{"formula": "tetragonal Ba2ZrTiO6", "sg": "P4/mmm", "xc": "DFT-r2SCAN", "remark": "doubtful: it includes the strain energy of another functional's geometry", "formation energy from the elements [eV per atom]": -3.5}
{"formula": "Ga3Al2N5", "sg": "Cm", "case": "Sn substituting for Al (site 1 of 2), 1 in 6", "xc": "DFT-PBEsol", "unit-cell parameter a [Å]": 10.55, "cell parameter along the b axis [Å]": 3.184, "c-axis lattice parameter [Å]": 7.793, "average distance from the dopant site to its 4 nearest neighbors [Å]": 2.095, "volumetric strain based on volume per atom [%]": 3.606}
{"formula": "alpha-Ga2O3", "sg": "R-3c", "xc": "revPBE", "remark": "doubtful: it includes the strain energy of another functional's geometry", "formation energy from the elements [eV per atom]": -1.6, "experimental value": "Ga2O3 (C2/m): formation enthalpy = -2.24 eV/atom (298 K)"}
{"formula": "(11-20)-oriented rhombohedral In2NAs surface", "sg": "R3m", "case": "5.8 Å slab", "xc": "DFT-PBEsol", "EA [eV]": 4.6}
{"formula": "rhombohedral InSbSe3", "sg": "R3m", "case": "2D form, 1 monolayer", "xc": "PBEsol+D3(BJ)", "cleaving energy [J m-2]": 0.6}
{"formula": "(100)-oriented TiAl3-type TaGa3 surface", "case": "5.7 Å slab", "xc": "DFT-PBEsol", "electron work function [eV]": 4.5}
{"formula": "CoNiTe4", "sg": "P-3m1", "case": "(10-10) surface, 10.0 Å film", "xc": "DFT-PBE", "surface energy [J m-2]": 0.5}
{"formula": "orthorhombic Al2InGaTe4", "sg": "I222", "xc": "DFT-r2SCAN", "remark": "doubtful: the cell and its end members may not have kept one structure", "ΔH_mix relative to In3GaTe4 (I-42m) and Al3GaTe4 (I-42m) [meV/atom]": -57.99}
{"formula": "Zn3S2Se", "sg": "P3m1", "case": "(11-20) surface, 7.7 Å film", "xc": "PBE0@PBE", "theoretical band gap [eV]": 4.1}
{"formula": "(100)-oriented tetragonal Li2AuNiO4 surface", "sg": "I-4m2", "case": "10.8 Å slab", "xc": "DFT-r2SCAN", "density of states within about 0.2 eV of the Fermi energy [states/eV per atom]": 0.290}
{"formula": "(001)-oriented Si surface", "case": "slab thickness 5.4 Å, H-passivated", "xc": "HSE06@PBE", "EA [eV]": 3.1}
{"formula": "trigonal WNbS3Te", "sg": "P3m1", "case": "As_S center (site 3 of 3), doped with 8.33% arsenic", "xc": "PBE+D3(BJ)", "remark": "doubtful", "density of states within about 0.4 eV of the Fermi energy [states/eV per atom]": 0.594}